Computed values

crystal; case; theory; remark; result
gallium nitride (GaN); pair made of an interstitial F atom and substitutional As on the N site, charge 0, spin 1/2, about Cs symmetry, nucleus: Ga with 3 N at 1.90 to 1.92 Å and 1 As at 2.31 Å, 2.31 Å from the atom with the most spin; r2SCAN on HSE06 geometries; "this charge is never the stable one; the isotropic part lacks core polarization; in a test radical the isotropic part was over 25% off the all-electron value"; "A_iso(⁶⁹Ga) 73.2 MHz; ⁶⁹Ga anisotropic hyperfine parameter b (A∥ = a + 2b) 53.8 MHz"
the reaction ZrCpCl3(g) + 7/2 [AlI3]2(g) + 15/2 H2(g) → ZrAl3(s) + AlCp(g) + 3 AlClI2(g) + 15 HI(g); -; rev-vdW-DF2; this method missed its lab check, putting depositions too far uphill; "electronic contribution to the reaction energy 18.47 eV; free energy of reaction, ΔGr, at 200 °C and a partial pressure of 1 bar for each gas 12.65 eV; free energy of reaction, ΔGr, at 300 °C and a partial pressure of 1 bar for each gas 11.58 eV; free energy of reaction, ΔGr, at 400 °C and a partial pressure of 1 bar for each gas 10.53 eV"